DFT results

Q: What does r2SCAN on HSE06 geometries give for a defect pair of germanium on the silicon site and interstitial oxygen in β-Si₃N₄ (charge -1, spin 1/2, about C1 symmetry, nucleus: N with 3 Si at 1.73 to 1.75 Å, 4.88 Å from the atom with the most spin) (remark: this charge is never the stable one)?
A: The ¹⁴N quadrupole coupling constant e²qQ/h is -2.42 MHz and the net spin within the atom's Voronoi cell is 0.009 electrons.

Task: estimate the r2SCAN on HSE06 geometries result for a defect pair of an oxygen antisite on the nitrogen site and interstitial hydrogen in sinoite (Si₂N₂O) (charge +1, spin 1/2, about C1 symmetry, nucleus: N with 3 Si at 1.69 to 1.75 Å, 2.53 Å from the atom with the most spin) (remark: this charge is never the stable one).
Answer: ¹⁴N quadrupole coupling constant e²qQ/h -2.20 MHz and net spin within the atom's Voronoi cell 0.037 electrons